Computed values

[one-shot HSE06 on r2SCAN+rVV10 orbitals and geometries] free-standing (111) slab of polar orthorhombic (Pca21) ZrO2 with 4 cation layers, c as the polar axis, 1×2 slab, 1 O²⁻ removed from the negative side and placed on the positive side in each 92 Å² cell (remark: not checked against measurements; the k-mesh can miss a band edge): bulk-based EA of the positively polarized surface = 2.51 eV, electron affinity χ of the negatively poled surface, referenced to the bulk conduction band minimum = 2.27 eV
[r2SCAN+rVV10] free-standing (011) slab of polar orthorhombic (Pca21) Hf0.5Zr0.5O2 with 8 cation layers, polar axis c, Hf and Zr in alternate planes, with 1 × (O replaced by N on the positive face and O replaced by F on the negative face) per 37 Å² cell (remark: not checked against measurements; the k-mesh can miss a band edge): bulk-based EA of the positively polarized surface = 1.80 eV, electron affinity χ of the negatively poled surface, referenced to the bulk conduction band minimum = 1.98 eV
[one-shot HSE06 on r2SCAN+rVV10 orbitals and geometries] freestanding HfO2 membrane with (011) faces and 4 cation layers, derived from the monoclinic P21/c polymorph, before adsorption (remark: not checked against measurements; the k-mesh can miss a band edge): electron affinity from the bulk CBM, averaged over both surfaces = 1.37 eV